{"compound": "PtSe2", "system": "two-dimensional (2D) nanosheet, with the lattice vectors of HfSe2", "method": "HSE06@PBE", "ionization energy [eV]": 6.16}
{"compound": "ordered W0.5Mo0.5Se2", "system": "two-dimensional (2D) nanosheet", "method": "HSE06 hybrid DFT", "ionization energy [eV]": 5.59}
{"compound": "Sb2OS2", "system": "two-dimensional (2D) nanosheet, uniaxial strain of +4.8% in the sheet plane, transverse to the shortest primitive vector, no Poisson relaxation", "method": "LAK", "ionization energy [eV]": 5.65}
{"compound": "As", "system": "two-dimensional (2D) nanosheet", "method": "GGA-PBEsol", "ionization energy [eV]": 4.14}
{"compound": "ordered AlSe0.5S0.5", "system": "two-dimensional (2D) nanosheet", "method": "optB88-vdW", "ionization energy [eV]": 6.26}
{"compound": "Pt2SSe3", "system": "sheet", "method": "HSE06 hybrid DFT", "remark": "doubtful", "ionization energy [eV]": 6.16}
{"compound": "ScTeCl", "system": "two-dimensional (2D) nanosheet, +3.6% in-plane uniaxial strain perpendicular to the shortest lattice vector", "method": "GGA-PBEsol", "ionization energy [eV]": 6.90}
{"compound": "In3GaSe3S", "system": "sheet, +1.5% biaxial strain in its plane", "method": "GGA-PBEsol", "ionization energy [eV]": 5.97}
{"compound": "BiSb3Se3Te3", "system": "two-dimensional (2D) nanosheet", "method": "rVV10", "remark": "doubtful", "ionization energy [eV]": 5.60}
{"compound": "SnPtS4", "system": "sheet, +3% uniaxial strain along a shortest lattice vector", "method": "r2SCAN meta-GGA", "ionization energy [eV]": 6.55}
{"compound": "GeSb2SeTe3", "system": "two-dimensional (2D) nanosheet", "method": "revPBE", "remark": "doubtful", "ionization energy [eV]": 5.00}
{"compound": "BiSbSTe2", "system": "two-dimensional (2D) nanosheet", "method": "GGA-PBE", "remark": "doubtful", "ionization energy [eV]": 5.00}
{"compound": "Sn3S2Te3Se", "system": "two-dimensional (2D) nanosheet", "method": "rSCAN", "remark": "doubtful", "ionization energy [eV]": 5.79}
{"compound": "CdPSe3", "system": "two-dimensional (2D) nanosheet", "method": "GGA-PBEsol", "ionization energy [eV]": 5.60}
{"compound": "ordered InTe0.5Se0.25S0.25", "system": "two-dimensional (2D) nanosheet, uniaxial ε = +0.75% along the shortest lattice translation", "method": "GGA-PBE", "remark": "doubtful", "ionization energy [eV]": 5.32}
{"compound": "ordered WSe0.5Te1.5", "system": "two-dimensional (2D) nanosheet", "method": "HSE06@PBE", "remark": "doubtful", "ionization energy [eV]": 5.00}
{"compound": "ordered CdS0.5Se0.5", "system": "two-dimensional (2D) nanosheet", "method": "GGA-PBE", "remark": "doubtful", "ionization energy [eV]": 5.09}
{"compound": "ordered Sn0.5Ge0.5S2", "system": "two-dimensional (2D) nanosheet, with the lattice vectors of SnGeSe4", "method": "revPBE", "ionization energy [eV]": 6.77}
{"compound": "SnBiInTe4", "system": "two-dimensional (2D) nanosheet", "method": "r2SCAN meta-GGA", "remark": "doubtful", "ionization energy [eV]": 4.95}
{"compound": "WMoS4", "system": "sheet", "method": "r2SCAN meta-GGA", "ionization energy [eV]": 6.03}
{"compound": "ordered In0.75Ga0.25Te0.5Se0.5", "system": "two-dimensional (2D) nanosheet, +2% in-plane uniaxial strain perpendicular to the shortest lattice vector", "method": "PBE+D3", "remark": "doubtful", "ionization energy [eV]": 5.56}
{"compound": "Mo2SeTe3", "system": "sheet, -0.5% uniaxial strain along a shortest lattice vector", "method": "GGA-PBE", "remark": "doubtful", "ionization energy [eV]": 5.10}
{"compound": "GaSe", "system": "two-dimensional (2D) nanosheet", "method": "GGA-PBEsol", "ionization energy [eV]": 5.85}
{"compound": "ordered PbS0.5Se0.5", "system": "two-dimensional (2D) nanosheet, uniaxially strained by +4% along a shortest lattice vector, transverse dimensions unchanged", "method": "GGA-PBEsol", "remark": "doubtful", "ionization energy [eV]": 4.55}